{"compound": "orthorhombic HfTaGeO6", "space_group": "Imm2", "system": "5 GPa", "method": "PBEsol", "electronic density of states near the Fermi level (within about 0.2 eV) [states/eV per atom]": 0.094}
{"compound": "orthorhombic TiVSiGe", "space_group": "Pmm2", "system": "+3.6% (001) biaxial strain", "method": "PBEsol", "electronic density of states near the Fermi level (within about 0.2 eV) [states/eV per atom]": 0.685}